low-density non-crystalline InGaZnO$_{4}$ (mass density 5.53 g/cm³), In atom (bonded to 6 O; to 5 O without the defect; 1.72 Å from the defect) at an O vacancy (charge +2; the missing O was bonded to 3 In and 1 Ga; nearest metals In at 1.7 Å, Ga at 2.5 Å, In at 2.5 Å, In at 2.6 Å and Zn at 3.0 Å) | r2SCAN (remark: such values missed their lab check, which had only other elements; a learned potential made the glass; includes a lasting rearrangement of the glass) | C_Q(¹¹⁵In): -226 MHz | asymmetry parameter of the nuclear quadrupole interaction: 0.38
gas-phase reaction Al(CH3CH(CH2)CH3)2Cl → Al(CH3CH(CH2)CH3)2 + Cl | RPBE//PBE0-D3(BJ) (remark: not checked against measurements) | enthalpy change for the reaction at 298 K: 477.5 kJ mol⁻¹
the aqueous cleavage of the Si-O bond of Si(OH)2-O in the ring Si(OH)2O(SiH2O) (a cluster model of strained SiO2) by water, 3 further explicit waters, in pure water, associative path | ωB97M-V/SMD//B3LYP-D4 (remark: this method missed its lab check) | E$_{el}$(reactant complex) − E$_{el}$(separated reactants): -40.3 kJ mol⁻¹ | electronic energy of the Si–O bond-forming first transition state with respect to the separated reactants: -30.1 kJ mol⁻¹ | ΔE$_{elec}$ of the first intermediate (adduct) vs. separated reactants: -50.5 kJ mol⁻¹ | electronic energy of the second transition state (hydrogen transfer) with respect to the isolated reactants: -42.6 kJ mol⁻¹ | INT2 (adduct) electronic energy relative to infinitely separated reactants: -42.3 kJ mol⁻¹ | electronic energy ΔE of the third TS (rupture of the Si–O bond) measured from the isolated reactants: -29.8 kJ mol⁻¹
a-HfO$_{2}$ slab with 6.7 surface OH per nm², HfI4 adsorbed on a full inhibitor layer of ethanol (bound by EtOH + OH* → C2H5O* + H2O; 5.9 per nm²), less one molecule per cell,, simulation cell cross-section 1.19 nm² | transition-state theory on optB88-vdW//r2SCAN+rVV10 (remark: not checked against measurements; one patch of a glass that a learned potential made; with estimated vibrations) | k$_{B}$ T² d ln k$_{des}$/dT for molecular desorption at 250 °C: 0.88 eV | lg(k$_{des}$/s⁻¹), molecular desorption, T = 150 °C: 7.3 | lg(k$_{des}$/s⁻¹), molecular desorption, T = 250 °C: 9.4 | lg(k$_{des}$/s⁻¹), molecular desorption, T = 350 °C: 10.7
m-ZrO$_{2}$(001) surface hydroxylated with 7.5 bridge-bonded OH per nm², reaction O-H* + AlMe2Cl → O-AlMeCl* + CH4 (first ligand exchange), periodic surface cell, 1.07 nm² | rev-vdW-DF2//r2SCAN+rVV10 (remark: r2SCAN+rVV10 missed its lab check on barriers) | E$_{a}$ from the adsorbed state: 0.62 eV | apparent activation energy (TS relative to the separated reactants): -1.26 eV | reverse barrier height with respect to the products in their adsorbed state: 1.00 eV
bare NiSi(010), in the setting Pnma, whose b is the shortest axis, surface Si atom (bonded to 4 Ni and Si, and to W of the adsorbate; 0.2 Å above the adsorbate-free surface's top heavy atom) beside reacted WOCl4 (split into Cl3OW (on Ni and Si) and Cl (on Si)), coverage 0.89 per nm² | PBEsol ΔSCF on r2SCAN+rVV10 geometries (remark: its lab check passed, but had no case like this; the thin slab distorts; the surface is metastable, as it has a lower form; other products may be lower) | Si 2p3/2 core-level binding energy relative to E$_{F}$ (calibrated against one experimental peak): 99.02 eV | binding energy offset of the silicon 2p3/2 photoemission peak from the substrate's own peak: -0.74 eV
gas-phase electron–ZrOF$_{2}$ collision process yielding the ZrOF⁺ fragment ion, a neutral F atom and 2 free electrons | PBE0-D3(BJ)//ωB97X-D3(BJ) (remark: not checked against measurements) | thermochemical threshold at 0 K: 13.56 eV
aqueous In(OH)F(H$_{2}$O)-OIn(OH)$_{2}$(H$_{2}$O) + HF + H$_{3}$O⁺ reaction (In–O cleavage, In$_{2}$O$_{3}$ cluster model), 3 extra explicit H2O, [preassociated etchant] = 1 M, via initial coordination of the entering group to the metal | ωB97M-V/SMD//B3LYP-D4 (remark: this method missed its lab check; includes the metal's uptake of water; the metal may hold too few waters; forms with a further bridge, which can be much lower, were left out) | E$_{el}$(reactant complex) − E$_{el}$(separated reactants): -201.7 kJ mol⁻¹ | electronic energy of the In–F bond-forming first transition state with respect to the separated reactants: -188.6 kJ mol⁻¹ | relative electronic energy of the intermediate with the bond uncleaved and a new ligand other than water at the metal center (separated reactants = 0): -228.5 kJ mol⁻¹ | relative electronic energy of TS2 (In-O scission, separated reactants as zero): -179.4 kJ mol⁻¹ | product complex (PC) electronic energy relative to infinitely separated reactants: -185.7 kJ mol⁻¹
GaN, nearest-neighbor Si$_{Ga}$–V$_{Ga}$ pair, charge 0, spin 1, about C1 symmetry, nucleus: Ga with 4 N at 1.93 to 1.95 Å, 3.89 Å from the atom with the most spin | DD-PBE0 on HSE06 geometries (remark: the ground state is unsure; the isotropic part lacks core polarization) | ⁶⁹Ga isotropic hyperfine coupling: -46.0 MHz | dipolar hyperfine coupling T(⁶⁹Ga) (A∥ = A$_{iso}$ + 2T): 1.75 MHz
molybdenite (MoS$_{2}$) (P6$_{3}$/mmc), C$_{S}$ center, 2H polytype, at the measured lattice, charge 0, C3v symmetry, local vibrational mode: the highest of 2, 2-fold degenerate | RPBE | harmonic frequency: 613 cm^-1
gas-phase dissociative ionization e⁻ + Ir(CO)(PMe3) → Ir(PMe3)⁺ + CO + 2 e⁻ | ωB97M-V//ωB97X-D3(BJ) (remark: not checked against measurements) | thermochemical threshold at 0 K: 8.78 eV
bcc Mo(110) / L12 Al3Li(111) junction, bottom layer first, 12 lower to 3 upper surface cells, strain at most 2.5%, close-packed rows parallel | LAK + Landauer transport (remark: the same calculation in r2SCAN missed its lab check on sharp joins of pure metals; an idealized interface) | area-specific resistance: 1.49 fΩ m² | mean electron reflection probability for incidence from the lower Mo: 64.2 % | mean reflection probability, electrons incident from upper Al$_{3}$Li: 55.0 % | area-normalized Landauer conductance: 0.3998 ×10¹⁵ S/m²